Relaxed structures from a DFT study of these cases:
- Mo(CO)6 adsorbed on a full inhibitor layer of pyrrole (bound by pyrrole → C4H4N* + ½ H2; 3.9 per nm²) on bare TiN(100)
- the reaction [C4H4N]* + Mo(CO)6 → [C4H4N]Mo(CO)5* + CO at a full inhibitor layer of pyrrole (bound by pyrrole → C4H4N* + ½ H2; 3.9 per nm²) on bare TiN(100)
- the reaction Mo(CO)6 → Mo(CO)5* + CO* at a full inhibitor layer of pyrrole (bound by pyrrole → C4H4N* + ½ H2; 3.9 per nm²) on bare TiN(100)
- Mo(CO)6 adsorbed on a full inhibitor layer of pyrrole (bound by pyrrole → C4H4N* + ½ H2; 3.9 per nm²), less one molecule per cell, on bare TiN(100)
- the reaction [C4H4N]* + Mo(CO)6 → [C4H4N]Mo(CO)5* + CO at a full inhibitor layer of pyrrole (bound by pyrrole → C4H4N* + ½ H2; 3.9 per nm²), less one molecule per cell, on bare TiN(100)
- the reaction Mo(CO)6 → Mo(CO)5* + CO* at a full inhibitor layer of pyrrole (bound by pyrrole → C4H4N* + ½ H2; 3.9 per nm²), less one molecule per cell, on bare TiN(100)

They can include metastable forms and reference structures, such as a clean host or a free molecule. Learned potentials proposed many of the starting structures, and made any amorphous part.

A slab (C28H28N87Ti80), relaxed in r2SCAN+rVV10 with the first 80 atoms held:
223
Lattice="13.3585 0 0 0 13.3585 0 0 0 25" pbc="T T F"
N 0 0 6
N 6.679 0 6
Ti 4.676 0.668 6
Ti 11.355 0.668 6
N 2.672 1.336 6
N 9.351 1.336 6
Ti 0.668 2.004 6
Ti 7.347 2.004 6
N 5.343 2.672 6
N 12.023 2.672 6
Ti 3.34 3.34 6
Ti 10.019 3.34 6
N 1.336 4.008 6
N 8.015 4.008 6
Ti 6.011 4.676 6
Ti 12.691 4.676 6
N 4.008 5.343 6
N 10.687 5.343 6
Ti 2.004 6.011 6
Ti 8.683 6.011 6
N 0 6.679 6
N 6.679 6.679 6
Ti 4.676 7.347 6
Ti 11.355 7.347 6
N 2.672 8.015 6
N 9.351 8.015 6
Ti 0.668 8.683 6
Ti 7.347 8.683 6
N 5.343 9.351 6
N 12.023 9.351 6
Ti 3.34 10.019 6
Ti 10.019 10.019 6
N 1.336 10.687 6
N 8.015 10.687 6
Ti 6.011 11.355 6
Ti 12.691 11.355 6
N 4.008 12.023 6
N 10.687 12.023 6
Ti 2.004 12.691 6
Ti 8.683 12.691 6
Ti 0 0 8.112
Ti 6.679 0 8.112
N 4.676 0.668 8.112
N 11.355 0.668 8.112
Ti 2.672 1.336 8.112
Ti 9.351 1.336 8.112
N 0.668 2.004 8.112
N 7.347 2.004 8.112
Ti 5.343 2.672 8.112
Ti 12.023 2.672 8.112
N 3.34 3.34 8.112
N 10.019 3.34 8.112
Ti 1.336 4.008 8.112
Ti 8.015 4.008 8.112
N 6.011 4.676 8.112
N 12.691 4.676 8.112
Ti 4.008 5.343 8.112
Ti 10.687 5.343 8.112
N 2.004 6.011 8.112
N 8.683 6.011 8.112
Ti 0 6.679 8.112
Ti 6.679 6.679 8.112
N 4.676 7.347 8.112
N 11.355 7.347 8.112
Ti 2.672 8.015 8.112
Ti 9.351 8.015 8.112
N 0.668 8.683 8.112
N 7.347 8.683 8.112
Ti 5.343 9.351 8.112
Ti 12.023 9.351 8.112
N 3.34 10.019 8.112
N 10.019 10.019 8.112
Ti 1.336 10.687 8.112
Ti 8.015 10.687 8.112
N 6.011 11.355 8.112
N 12.691 11.355 8.112
Ti 4.008 12.023 8.112
Ti 10.687 12.023 8.112
N 2.004 12.691 8.112
N 8.683 12.691 8.112
Ti 4.686 0.702 10.242
Ti 11.365 0.669 10.217
N 9.349 1.335 10.248
Ti 0.66 2.005 10.227
Ti 7.333 2.003 10.216
Ti 3.343 3.338 10.225
Ti 10.014 3.31 10.248
Ti 6.006 4.641 10.23
Ti 12.683 4.683 10.232
Ti 1.994 6.013 10.2
Ti 8.695 6.032 10.214
N 6.679 6.67 10.25
Ti 11.359 7.339 10.216
Ti 4.691 7.384 10.242
Ti 0.674 8.686 10.228
Ti 7.353 8.679 10.222
N 12.028 9.355 10.243
Ti 3.326 10.023 10.231
Ti 10.011 9.991 10.219
N 8.017 10.691 10.24
Ti 6.002 11.321 10.231
Ti 12.728 11.365 10.215
N 10.689 12.013 10.239
Ti 1.981 12.682 10.231
Ti 8.682 12.722 10.215
N 0 0.006 10.258
N 2.668 1.334 10.258
N 5.338 2.673 10.255
N 12.022 2.673 10.26
N 1.334 4.012 10.259
N 8.019 4.008 10.25
N 10.681 5.333 10.26
N 4.013 5.353 10.25
N 0 6.681 10.254
N 2.676 8.014 10.252
N 9.357 8.011 10.258
N 5.343 9.353 10.256
N 1.341 10.685 10.255
N 4.005 12.033 10.251
N 6.672 13.35 10.251
N 2.043 6.017 12.235
Ti 12.035 9.348 12.236
Ti 8.017 10.671 12.232
Ti 4.008 12.026 12.242
Ti 10.682 12.017 12.217
Ti 6.685 0.011 12.267
N 11.335 0.645 12.29
Ti 2.657 1.363 12.268
N 0.683 2.046 12.293
N 7.323 2.008 12.284
Ti 12.023 2.649 12.301
N 3.32 3.356 12.327
Ti 1.333 4.048 12.315
Ti 8.01 3.984 12.254
N 6.018 4.681 12.347
N 12.66 4.672 12.318
Ti 4.018 5.339 12.251
Ti 10.665 5.348 12.307
N 8.666 5.978 12.276
Ti 6.701 6.686 12.253
N 11.383 7.357 12.301
Ti 2.669 8.007 12.268
N 0.662 8.671 12.315
N 7.373 8.676 12.313
N 3.336 10.026 12.336
N 6.017 11.365 12.347
N 12.684 11.355 12.338
N 2.005 12.702 12.34
N 8.688 12.664 12.305
N 4.67 0.667 12.382
Ti 9.347 1.31 12.429
N 10.014 3.329 12.385
Ti 13.351 6.672 12.4
N 4.683 7.344 12.373
Ti 9.383 8.028 12.432
N 10.026 10.02 12.371
Ti 13.351 13.344 12.433
Ti 5.333 2.675 12.493
Ti 5.345 9.36 12.462
Ti 1.33 10.696 12.485
N 13.256 0.452 14.435
N 9.016 1.191 14.441
N 0.443 6.315 14.424
N 9.499 7.526 14.437
N 5.209 2.815 14.523
N 5.484 9.43 14.497
N 1.253 10.627 14.5
H 0.162 4.185 14.564
H 11.342 1.403 14.651
C 0.854 5.01 14.671
H 11.368 6.48 14.669
H 8.238 12.57 14.734
H 5.898 4.818 14.847
C 10.297 6.459 14.83
C 12.398 1.451 14.874
H 9.435 3.224 14.906
H 4.769 7.474 14.934
H 7.502 8.078 14.933
H 12.497 10.721 14.858
H 6.259 11.394 14.876
H 4.422 0.89 15.021
C 1.41 7.118 14.964
C 8.289 7.348 15.048
H 1.3 8.195 14.96
H 3.342 10.466 14.981
H 1.877 13.27 15.001
C 8.229 0.238 15.065
C 1.064 0.614 15.129
C 8.908 2.329 15.199
C 5.433 3.947 15.281
C 5.159 8.393 15.34
C 5.98 10.44 15.297
C 0.118 10.559 15.284
C 4.655 1.884 15.371
C 2.059 5.004 15.367
C 2.331 10.5 15.358
C 2.416 6.352 15.55
H 2.586 4.133 15.727
C 9.586 5.647 15.709
C 8.298 6.201 15.834
C 13.022 2.196 15.868
C 0.962 1.678 16.017
H 3.256 6.731 16.107
C 7.662 0.77 16.209
H 9.983 4.8 16.247
C 8.093 2.11 16.293
H 12.57 2.991 16.443
H 7.491 5.844 16.454
C 4.54 2.406 16.643
C 5.041 3.731 16.584
C 5.436 8.733 16.648
C 5.963 10.046 16.62
C 0.467 10.392 16.606
H 1.727 2.008 16.7
C 1.884 10.36 16.654
H 7.02 0.25 16.904
H 7.826 2.833 17.048
H 5.109 4.438 17.398
H 13.143 10.319 17.438
H 4.162 1.888 17.512
H 5.281 8.112 17.517
H 2.509 10.24 17.525
H 6.288 10.635 17.463

A slab (C34H28MoN87O6Ti80), relaxed in r2SCAN+rVV10 with the first 80 atoms held:
236
Lattice="13.3585 0 0 0 13.3585 0 0 0 30" pbc="T T F"
N 0 0 6
N 6.679 0 6
Ti 4.676 0.668 6
Ti 11.355 0.668 6
N 2.672 1.336 6
N 9.351 1.336 6
Ti 0.668 2.004 6
Ti 7.347 2.004 6
N 5.343 2.672 6
N 12.023 2.672 6
Ti 3.34 3.34 6
Ti 10.019 3.34 6
N 1.336 4.008 6
N 8.015 4.008 6
Ti 6.011 4.676 6
Ti 12.691 4.676 6
N 4.008 5.343 6
N 10.687 5.343 6
Ti 2.004 6.011 6
Ti 8.683 6.011 6
N 0 6.679 6
N 6.679 6.679 6
Ti 4.676 7.347 6
Ti 11.355 7.347 6
N 2.672 8.015 6
N 9.351 8.015 6
Ti 0.668 8.683 6
Ti 7.347 8.683 6
N 5.343 9.351 6
N 12.023 9.351 6
Ti 3.34 10.019 6
Ti 10.019 10.019 6
N 1.336 10.687 6
N 8.015 10.687 6
Ti 6.011 11.355 6
Ti 12.691 11.355 6
N 4.008 12.023 6
N 10.687 12.023 6
Ti 2.004 12.691 6
Ti 8.683 12.691 6
Ti 0 0 8.112
Ti 6.679 0 8.112
N 4.676 0.668 8.112
N 11.355 0.668 8.112
Ti 2.672 1.336 8.112
Ti 9.351 1.336 8.112
N 0.668 2.004 8.112
N 7.347 2.004 8.112
Ti 5.343 2.672 8.112
Ti 12.023 2.672 8.112
N 3.34 3.34 8.112
N 10.019 3.34 8.112
Ti 1.336 4.008 8.112
Ti 8.015 4.008 8.112
N 6.011 4.676 8.112
N 12.691 4.676 8.112
Ti 4.008 5.343 8.112
Ti 10.687 5.343 8.112
N 2.004 6.011 8.112
N 8.683 6.011 8.112
Ti 0 6.679 8.112
Ti 6.679 6.679 8.112
N 4.676 7.347 8.112
N 11.355 7.347 8.112
Ti 2.672 8.015 8.112
Ti 9.351 8.015 8.112
N 0.668 8.683 8.112
N 7.347 8.683 8.112
Ti 5.343 9.351 8.112
Ti 12.023 9.351 8.112
N 3.34 10.019 8.112
N 10.019 10.019 8.112
Ti 1.336 10.687 8.112
Ti 8.015 10.687 8.112
N 6.011 11.355 8.112
N 12.691 11.355 8.112
Ti 4.008 12.023 8.112
Ti 10.687 12.023 8.112
N 2.004 12.691 8.112
N 8.683 12.691 8.112
Ti 4.676 0.702 10.243
Ti 11.358 0.656 10.22
Ti 0.686 2.004 10.2
Ti 7.348 2.014 10.244
N 12.026 2.675 10.236
Ti 3.353 3.331 10.23
Ti 9.998 3.326 10.221
Ti 6.013 4.632 10.241
Ti 12.681 4.698 10.225
N 10.683 5.339 10.247
N 4.013 5.35 10.249
Ti 1.989 6.026 10.202
Ti 8.687 5.997 10.216
N 6.677 6.669 10.247
Ti 11.374 7.343 10.225
Ti 4.686 7.382 10.241
N 9.353 8.01 10.246
Ti 0.665 8.696 10.233
Ti 7.333 8.694 10.223
N 12.021 9.356 10.238
Ti 3.327 10.016 10.236
Ti 10.018 10.024 10.239
Ti 6.013 11.313 10.245
Ti 12.711 11.353 10.232
Ti 1.983 12.681 10.224
Ti 8.682 12.693 10.22
N -0.001 0.005 10.252
N 2.672 1.333 10.264
N 9.35 1.329 10.251
N 5.345 2.667 10.265
N 1.339 4.019 10.25
N 8.014 4.005 10.256
N 0.001 6.688 10.252
N 2.671 8.017 10.258
N 5.336 9.351 10.26
N 1.337 10.688 10.256
N 8.018 10.685 10.25
N 4.009 12.028 10.252
N 10.69 12.019 10.253
N 6.674 13.352 10.255
N 0.679 2.073 12.228
Ti 12.046 2.67 12.228
Ti 4.014 5.336 12.241
Ti 6.683 6.679 12.244
Ti 9.361 7.99 12.244
Ti 4.002 12.018 12.244
N 11.373 0.678 12.299
Ti 2.644 1.365 12.321
N 10.032 3.305 12.287
N 3.319 3.356 12.343
Ti 8.017 4.018 12.331
Ti 1.333 4.052 12.278
N 12.672 4.674 12.343
Ti 10.676 5.335 12.313
N 2.035 6.016 12.25
N 8.685 6.008 12.284
N 11.35 7.338 12.336
Ti 2.662 8.005 12.287
N 0.663 8.695 12.298
N 7.363 8.655 12.318
Ti 12.025 9.351 12.291
N 3.329 10.021 12.335
N 10.026 10.009 12.336
Ti 8.024 10.655 12.314
Ti 10.669 12.034 12.282
N 2.007 12.69 12.28
N 8.663 12.657 12.281
Ti 6.696 13.351 12.254
Ti 0.004 0.002 12.389
N 4.666 0.654 12.369
Ti 9.376 1.335 12.411
N 7.355 1.996 12.352
N 6.008 4.679 12.373
Ti 13.328 6.677 12.4
N 4.674 7.338 12.37
N 6.009 11.359 12.369
N 12.689 11.374 12.364
Ti 5.324 2.656 12.488
Ti 5.353 9.354 12.479
Ti 1.315 10.708 12.515
N 0.301 0.601 14.375
N 9.466 0.875 14.419
N 0.406 6.555 14.433
N 5.182 2.617 14.54
O 12.041 9.228 14.462
N 5.452 9.381 14.522
O 8.276 10.314 14.542
N 1.324 10.831 14.535
H 2.347 0.008 14.635
H 0.175 4.443 14.649
H 11.264 13.053 14.593
C 1.618 0.8 14.762
H 10.229 3.307 14.803
C 0.814 5.297 14.815
H 1.23 8.493 14.838
H 3.401 10.354 14.792
H 11.861 1.633 14.881
C 9.72 4.254 14.851
C 8.319 4.434 14.938
C 10.296 5.52 14.912
H 5.085 7.307 14.87
C 1.366 7.423 14.909
C 10.23 13.174 14.888
H 5.08 0.516 14.953
H 7.529 1.576 14.979
C 12.937 1.583 14.986
H 5.21 4.716 14.961
H 11.343 5.785 15.003
H 5.823 11.433 15.002
H 7.563 3.675 15.079
H 12.719 11.436 15.117
C 8.31 0.855 15.154
C 8.135 5.811 15.154
N 9.31 6.467 15.152
C 11.226 8.847 15.21
C 2.516 10.756 15.249
C 5.321 8.261 15.315
C 8.707 9.54 15.297
C 5.101 1.514 15.365
C 5.14 3.717 15.368
H 7.214 6.346 15.359
C 5.651 10.438 15.383
C 0.37 11.248 15.435
C 2.002 5.357 15.531
C 2.352 6.721 15.593
C 1.696 1.869 15.654
C 0.391 2.359 15.807
C 9.583 12.555 15.941
H 2.528 4.528 15.976
H 3.177 7.169 16.122
C 8.345 13.204 16.102
H 2.592 2.191 16.164
Mo 9.799 8.275 16.407
H 0.066 3.155 16.459
H 9.979 11.748 16.531
C 5.424 8.602 16.646
C 2.302 11.11 16.561
C 5.043 1.905 16.684
C 5.06 3.324 16.688
C 5.641 10.003 16.688
C 0.923 11.421 16.682
H 7.58 12.991 16.833
H 3.05 11.12 17.337
C 11.212 7.073 17.354
H 4.974 1.251 17.54
H 5.024 3.975 17.548
H 5.327 7.932 17.486
H 5.77 10.616 17.567
H 0.399 11.75 17.566
C 10.287 9.676 17.738
O 12.055 6.477 17.836
C 8.316 7.654 17.786
O 10.588 10.448 18.535
O 7.623 7.318 18.621
O 1.39 8.083 21.155
C 1.95 8.441 22.064

A slab (C33H28MoN87O5Ti80), relaxed in r2SCAN+rVV10 with the first 80 atoms held:
234
Lattice="13.3585 0 0 0 13.3585 0 0 0 30" pbc="T T F"
N 0 0 6
N 6.679 0 6
Ti 4.676 0.668 6
Ti 11.355 0.668 6
N 2.672 1.336 6
N 9.351 1.336 6
Ti 0.668 2.004 6
Ti 7.347 2.004 6
N 5.343 2.672 6
N 12.023 2.672 6
Ti 3.34 3.34 6
Ti 10.019 3.34 6
N 1.336 4.008 6
N 8.015 4.008 6
Ti 6.011 4.676 6
Ti 12.691 4.676 6
N 4.008 5.343 6
N 10.687 5.343 6
Ti 2.004 6.011 6
Ti 8.683 6.011 6
N 0 6.679 6
N 6.679 6.679 6
Ti 4.676 7.347 6
Ti 11.355 7.347 6
N 2.672 8.015 6
N 9.351 8.015 6
Ti 0.668 8.683 6
Ti 7.347 8.683 6
N 5.343 9.351 6
N 12.023 9.351 6
Ti 3.34 10.019 6
Ti 10.019 10.019 6
N 1.336 10.687 6
N 8.015 10.687 6
Ti 6.011 11.355 6
Ti 12.691 11.355 6
N 4.008 12.023 6
N 10.687 12.023 6
Ti 2.004 12.691 6
Ti 8.683 12.691 6
Ti 0 0 8.112
Ti 6.679 0 8.112
N 4.676 0.668 8.112
N 11.355 0.668 8.112
Ti 2.672 1.336 8.112
Ti 9.351 1.336 8.112
N 0.668 2.004 8.112
N 7.347 2.004 8.112
Ti 5.343 2.672 8.112
Ti 12.023 2.672 8.112
N 3.34 3.34 8.112
N 10.019 3.34 8.112
Ti 1.336 4.008 8.112
Ti 8.015 4.008 8.112
N 6.011 4.676 8.112
N 12.691 4.676 8.112
Ti 4.008 5.343 8.112
Ti 10.687 5.343 8.112
N 2.004 6.011 8.112
N 8.683 6.011 8.112
Ti 0 6.679 8.112
Ti 6.679 6.679 8.112
N 4.676 7.347 8.112
N 11.355 7.347 8.112
Ti 2.672 8.015 8.112
Ti 9.351 8.015 8.112
N 0.668 8.683 8.112
N 7.347 8.683 8.112
Ti 5.343 9.351 8.112
Ti 12.023 9.351 8.112
N 3.34 10.019 8.112
N 10.019 10.019 8.112
Ti 1.336 10.687 8.112
Ti 8.015 10.687 8.112
N 6.011 11.355 8.112
N 12.691 11.355 8.112
Ti 4.008 12.023 8.112
Ti 10.687 12.023 8.112
N 2.004 12.691 8.112
N 8.683 12.691 8.112
Ti 4.676 0.702 10.243
Ti 11.358 0.656 10.22
Ti 0.686 2.004 10.2
Ti 7.348 2.015 10.243
N 12.026 2.675 10.236
Ti 3.353 3.332 10.23
Ti 9.999 3.326 10.221
Ti 6.013 4.632 10.241
Ti 12.68 4.698 10.226
N 10.683 5.339 10.248
N 4.013 5.351 10.249
Ti 1.989 6.026 10.202
Ti 8.688 5.997 10.216
N 6.677 6.669 10.247
Ti 11.374 7.343 10.225
Ti 4.686 7.382 10.241
N 9.353 8.01 10.246
Ti 0.665 8.696 10.234
Ti 7.333 8.693 10.223
N 12.021 9.355 10.238
Ti 3.327 10.016 10.236
Ti 10.018 10.024 10.239
Ti 6.013 11.313 10.244
Ti 12.711 11.353 10.233
Ti 1.983 12.68 10.224
Ti 8.682 12.692 10.22
N -0.001 0.005 10.252
N 2.672 1.332 10.265
N 9.35 1.328 10.251
N 5.345 2.667 10.265
N 1.339 4.019 10.25
N 8.014 4.005 10.257
N 0.001 6.688 10.252
N 2.671 8.017 10.258
N 5.336 9.351 10.26
N 1.337 10.688 10.256
N 8.018 10.684 10.25
N 4.009 12.028 10.252
N 10.69 12.019 10.254
N 6.674 13.352 10.255
N 0.68 2.072 12.229
Ti 12.046 2.67 12.229
Ti 4.014 5.336 12.242
N 2.035 6.016 12.248
Ti 6.684 6.679 12.244
Ti 9.361 7.99 12.243
Ti 4.002 12.018 12.243
N 11.373 0.678 12.299
Ti 2.644 1.365 12.32
N 10.032 3.305 12.286
N 3.319 3.356 12.343
Ti 8.018 4.017 12.331
Ti 1.333 4.052 12.278
N 12.672 4.673 12.342
Ti 10.675 5.335 12.314
N 8.684 6.008 12.286
N 11.35 7.338 12.335
Ti 2.662 8.005 12.287
N 0.664 8.695 12.298
N 7.363 8.654 12.317
Ti 12.026 9.35 12.291
N 3.329 10.021 12.336
N 10.026 10.008 12.335
Ti 8.024 10.655 12.314
Ti 10.669 12.034 12.283
N 2.007 12.69 12.281
N 8.662 12.657 12.28
Ti 6.697 13.351 12.255
Ti 0.004 0.002 12.39
N 4.667 0.655 12.369
Ti 9.376 1.336 12.41
N 7.355 1.997 12.35
N 6.008 4.679 12.373
Ti 13.328 6.676 12.399
N 4.675 7.338 12.37
N 6.009 11.359 12.368
N 12.689 11.374 12.363
Ti 5.324 2.656 12.488
Ti 5.352 9.354 12.478
Ti 1.316 10.708 12.517
N 0.294 0.601 14.376
N 9.46 0.877 14.419
N 0.408 6.545 14.432
N 5.184 2.616 14.54
O 12.038 9.225 14.459
N 5.454 9.383 14.52
O 8.273 10.311 14.543
N 1.319 10.828 14.537
H 2.337 0.004 14.642
H 0.189 4.431 14.644
H 11.26 13.06 14.6
C 1.609 0.795 14.772
H 10.251 3.311 14.799
C 0.826 5.287 14.805
H 1.224 8.484 14.841
H 3.391 10.334 14.805
H 5.058 0.515 14.95
H 11.853 1.637 14.875
C 9.737 4.256 14.852
C 8.334 4.428 14.944
C 10.306 5.524 14.916
H 5.101 7.307 14.871
C 1.366 7.415 14.906
C 10.224 13.177 14.888
H 7.518 1.573 14.969
C 12.929 1.585 14.984
H 5.236 4.713 14.964
H 11.352 5.794 15.006
H 5.813 11.438 14.997
C 8.299 0.852 15.146
H 7.585 3.663 15.09
H 12.713 11.44 15.108
C 8.144 5.802 15.165
N 9.316 6.464 15.162
C 11.222 8.845 15.209
C 5.331 8.263 15.315
C 8.702 9.534 15.297
C 2.504 10.734 15.26
C 5.09 1.512 15.363
C 5.154 3.714 15.37
H 7.222 6.331 15.376
C 5.646 10.443 15.379
C 0.36 11.242 15.433
C 2.019 5.351 15.513
C 2.362 6.716 15.579
C 1.685 1.863 15.665
C 0.38 2.357 15.811
C 9.571 12.552 15.934
H 2.552 4.522 15.951
H 3.188 7.166 16.105
C 8.33 13.196 16.089
H 2.578 2.182 16.18
Mo 9.8 8.276 16.41
H 0.054 3.153 16.463
H 9.965 11.744 16.523
C 5.433 8.607 16.645
C 2.281 11.074 16.574
C 5.036 1.902 16.683
C 5.069 3.321 16.688
C 5.641 10.01 16.685
C 0.904 11.396 16.686
H 7.56 12.978 16.813
C 11.223 7.097 17.368
H 3.02 11.067 17.359
H 4.959 1.248 17.538
H 5.041 3.971 17.549
H 5.341 7.938 17.487
H 5.767 10.625 17.563
H 0.374 11.718 17.57
C 10.282 9.687 17.733
C 8.32 7.651 17.791
O 12.077 6.526 17.861
O 10.587 10.462 18.526
O 7.629 7.313 18.627

A slab (C30H24MoN86O6Ti80), relaxed in r2SCAN+rVV10 with the first 80 atoms held:
227
Lattice="13.3585 0 0 0 13.3585 0 0 0 30" pbc="T T F"
N 0 0 6
N 6.679 0 6
Ti 4.676 0.668 6
Ti 11.355 0.668 6
N 2.672 1.336 6
N 9.351 1.336 6
Ti 0.668 2.004 6
Ti 7.347 2.004 6
N 5.343 2.672 6
N 12.023 2.672 6
Ti 3.34 3.34 6
Ti 10.019 3.34 6
N 1.336 4.008 6
N 8.015 4.008 6
Ti 6.011 4.676 6
Ti 12.691 4.676 6
N 4.008 5.343 6
N 10.687 5.343 6
Ti 2.004 6.011 6
Ti 8.683 6.011 6
N 0 6.679 6
N 6.679 6.679 6
Ti 4.676 7.347 6
Ti 11.355 7.347 6
N 2.672 8.015 6
N 9.351 8.015 6
Ti 0.668 8.683 6
Ti 7.347 8.683 6
N 5.343 9.351 6
N 12.023 9.351 6
Ti 3.34 10.019 6
Ti 10.019 10.019 6
N 1.336 10.687 6
N 8.015 10.687 6
Ti 6.011 11.355 6
Ti 12.691 11.355 6
N 4.008 12.023 6
N 10.687 12.023 6
Ti 2.004 12.691 6
Ti 8.683 12.691 6
Ti 0 0 8.112
Ti 6.679 0 8.112
N 4.676 0.668 8.112
N 11.355 0.668 8.112
Ti 2.672 1.336 8.112
Ti 9.351 1.336 8.112
N 0.668 2.004 8.112
N 7.347 2.004 8.112
Ti 5.343 2.672 8.112
Ti 12.023 2.672 8.112
N 3.34 3.34 8.112
N 10.019 3.34 8.112
Ti 1.336 4.008 8.112
Ti 8.015 4.008 8.112
N 6.011 4.676 8.112
N 12.691 4.676 8.112
Ti 4.008 5.343 8.112
Ti 10.687 5.343 8.112
N 2.004 6.011 8.112
N 8.683 6.011 8.112
Ti 0 6.679 8.112
Ti 6.679 6.679 8.112
N 4.676 7.347 8.112
N 11.355 7.347 8.112
Ti 2.672 8.015 8.112
Ti 9.351 8.015 8.112
N 0.668 8.683 8.112
N 7.347 8.683 8.112
Ti 5.343 9.351 8.112
Ti 12.023 9.351 8.112
N 3.34 10.019 8.112
N 10.019 10.019 8.112
Ti 1.336 10.687 8.112
Ti 8.015 10.687 8.112
N 6.011 11.355 8.112
N 12.691 11.355 8.112
Ti 4.008 12.023 8.112
Ti 10.687 12.023 8.112
N 2.004 12.691 8.112
N 8.683 12.691 8.112
N 0 0.004 10.238
Ti 4.688 0.7 10.234
Ti 11.342 0.675 10.218
N 2.671 1.332 10.249
Ti 0.671 2.019 10.239
Ti 7.35 2.013 10.236
N 12.022 2.676 10.243
Ti 3.35 3.337 10.218
Ti 10.009 3.332 10.249
N 8.021 4.014 10.249
Ti 6.018 4.637 10.239
Ti 12.684 4.688 10.227
N 10.684 5.34 10.239
N 4.014 5.35 10.246
Ti 1.989 6.007 10.203
Ti 8.695 6.026 10.243
N 6.68 6.669 10.249
Ti 11.35 7.347 10.222
Ti 4.687 7.383 10.233
Ti 0.669 8.689 10.234
Ti 7.357 8.676 10.222
N 12.021 9.354 10.245
Ti 3.323 10.019 10.231
Ti 10.01 10.003 10.222
N 8.011 10.689 10.245
Ti 5.994 11.315 10.236
Ti 12.707 11.351 10.228
N 4.01 12.028 10.248
N 10.687 12.019 10.249
Ti 2.002 12.666 10.22
Ti 8.684 12.707 10.202
N 9.347 1.338 10.256
N 5.347 2.671 10.258
N 1.336 4.011 10.253
N 13.357 6.685 10.256
N 2.671 8.011 10.25
N 9.353 8.014 10.255
N 5.341 9.349 10.256
N 1.334 10.683 10.256
N 6.675 13.351 10.251
Ti 2.669 1.354 12.248
Ti 4.014 5.335 12.239
N 2.041 6.012 12.249
Ti 6.691 6.683 12.242
Ti 8.012 10.678 12.246
Ti 3.999 12.018 12.244
N 8.661 12.659 12.249
Ti 0.012 13.351 12.231
N 11.371 0.669 12.302
N 7.347 1.994 12.331
Ti 12.029 2.653 12.273
N 3.322 3.351 12.321
Ti 1.335 4.036 12.301
Ti 8.008 3.985 12.299
N 12.676 4.673 12.298
Ti 10.688 5.366 12.277
N 4.674 7.335 12.348
N 11.37 7.355 12.302
Ti 2.663 8.004 12.261
N 0.657 8.675 12.337
N 7.366 8.674 12.326
Ti 12.015 9.361 12.252
N 3.326 10.019 12.338
N 10.017 10.048 12.31
N 12.677 11.363 12.348
Ti 10.659 12.038 12.279
N 2.01 12.708 12.331
Ti 6.695 13.356 12.258
N 4.673 0.657 12.355
Ti 9.37 1.33 12.39
N 0.675 2.005 12.381
N 10.025 3.33 12.364
N 6.009 4.681 12.37
N 8.678 6.019 12.361
Ti 13.357 6.671 12.403
N 6.009 11.354 12.365
Ti 5.329 2.665 12.466
Ti 9.361 8.029 12.467
Ti 5.338 9.34 12.456
Ti 1.317 10.688 12.48
N 0.436 6.311 14.438
N 9.339 0.779 14.453
N 5.143 2.667 14.525
H 0.134 4.188 14.548
O 10.841 5.603 14.525
N 9.657 8.21 14.483
N 5.391 9.238 14.497
N 1.245 10.785 14.508
O 8.118 3.809 14.586
H 11.805 8.371 14.607
H 11.206 13.093 14.631
O 11.999 2.371 14.673
C 0.811 5.008 14.731
C 10.133 13.048 14.775
H 4.422 0.676 14.879
H 7.291 1.214 14.905
H 4.894 7.194 14.861
H 3.31 10.419 14.948
H 12.544 11.228 14.901
H 5.912 11.252 14.935
C 8.101 0.497 14.975
H 5.692 4.68 14.992
C 1.388 7.107 15.015
H 1.31 8.188 14.969
C 10.852 8.492 15.109
H 7.643 8.119 15.206
C 4.615 1.652 15.299
C 5.183 8.137 15.296
C 5.714 10.274 15.34
C 2.353 10.74 15.327
C 0.184 11.167 15.304
C 5.294 3.747 15.363
C 8.76 3.647 15.531
C 1.975 4.992 15.492
C 8.685 8.256 15.453
C 9.408 12.1 15.489
C 11.356 2.715 15.572
C 10.697 5.123 15.564
C 8.106 12.625 15.622
C 2.346 6.338 15.671
H 2.473 4.119 15.89
H 9.781 11.168 15.892
H 3.173 6.72 16.246
H 7.294 12.19 16.178
C 10.646 8.697 16.458
C 4.461 2.077 16.604
C 4.902 3.422 16.646
C 5.362 8.473 16.624
C 2.003 11.087 16.616
C 0.612 11.356 16.602
C 9.254 8.54 16.68
C 5.701 9.847 16.652
Mo 10.232 3.711 16.908
H 11.412 8.922 17.185
H 4.083 1.484 17.423
H 13.349 11.635 17.439
H 4.915 4.08 17.502
H 5.263 7.81 17.47
H 5.91 10.447 17.524
H 2.671 11.119 17.462
H 8.721 8.645 17.613
C 9.621 1.947 17.848
C 11.913 4.03 18.103
C 9.087 4.978 18.125
O 9.287 0.958 18.294
O 12.852 4.24 18.707
O 8.463 5.686 18.755
